compound & space group & case & theory & remark & result \\
\hline
a parallel bilayer of MoSi2N4 sliding from AbBcBbA BcCaCcB to AbBcBbA CaAbAaC stacking & - & at -2% biaxial strain, sites lettered from the bottom, anions in capitals & DFT-LDA & not checked against measurements; the LDA lacks long-range dispersion & interlayer binding energy 8.54 meV/Å² \\
[Ga(NH$_{2}$OH)$_{3}$(H$_{2}$O)$_{3}$]³⁺(aq) & - & octahedral, singlet, ligand bound by 3 O on N, protonated at amine N ×3; ligand, in any protonation state: hydroxylamine & ωB97M-V/SMD//B3LYP-D4 with no outer waters & - & Wiberg bond order from Ga to the ligand's O on N 0.48; Wiberg bond order between Ga and coordinated water 0.37 \\
CoSi2 & Fm-3m & interstitial Re & r²SCAN & not checked against measurements & solution energy of Re relative to bulk Re 0.52 eV \\
amorphous In-Ga oxide (In:Ga = 1:5) & - & H atom (neighbours Ga at 1.53 Å (which has 3 O); nearest O at 2.37 and 2.40 Å) at interstitial H (charge -1; as H on metal; nearest metals Ga at 1.5 Å, Ga at 2.7 Å, Ga at 2.8 Å, Ga at 2.9 Å and Ga at 3.1 Å) & LAK on r²SCAN geometries & such values missed their lab check, which had only other elements; a learned potential made the glass; usually not the lowest form at this charge & ²H C_Q 0.084 MHz; asymmetry parameter η of the electric field gradient tensor 0.05 \\
gas-phase oxidative addition CuCp + CH3OH → CuH(CH3O)Cp & - & - & CCSD(T)//ωB97X-D3(BJ) & the same calculation in ωB97M-V missed its lab check on transition metals' reaction enthalpies; a species has a lower, rearranged form & heat of reaction ΔH at 298 K 41.4 kJ/mol \\
α-Al2O3 & R-3c & Hf on Al's site next to Si on Al's site, charge +1, spin 1/2, about C3 symmetry, nucleus: Al with 6 O at 1.80 to 2.10 Å, 2.94 Å from the atom with the most spin, mean of 3 alike & DD-PBE0 on HSE06 geometries & this charge is never the stable one; the isotropic part lacks core polarization & ²⁷Al isotropic hyperfine coupling constant -3.11 MHz; ²⁷Al dipolar hyperfine coupling b (A$_{∥}$ = a$_{iso}$ + 2b) 0.58 MHz \\
α-quartz GeO$_{2}$ & - & $\mathrm{F_{i}}$ defect, in the lowest form on its migration path & r²SCAN & a rival form or path lies close; not checked against measurements & lowest principal value of the force dipole tensor at defect charge q = +1, Fermi level at the top of the valence band (positive when it dilates the crystal) 0.7 eV; middle principal elastic dipole moment at charge +1, Fermi level at VBM (sign convention: positive expands the crystal) 1.8 eV; highest principal component of the elastic dipole tensor, P$_{max}$ (charge state +1, Fermi level at the valence band maximum, positive for expansion of the host) 3.1 eV \\
adsorbate-free RuAl(110) & - & ordered monolayer of the thiol C12H26S (R-SH → RS* + ½ H2, R = dodecyl), 3.19 molecules per nm², 2 per cell & optB88-vdW on rev-vdW-DF2 geometries & not checked against measurements; r2SCAN+rVV10's magnetism here may be an artefact & average reaction energy per adsorbate (uncoated surface and gas as reference, negative = favourable) -3.27 eV \\